Simulation summary

[hybrid DFT (HSE06)] YLiSiO₄(001) surface (P2₁/c, monoclinic), terminated by O over O and Li, from the bulk band edges: ionization energy = 8.67 eV
[DFT (r2SCAN)] A15 Zr3Sn (Pm-3n), (110) surface, ending in Sn over Zr: work function φ = 4.66 eV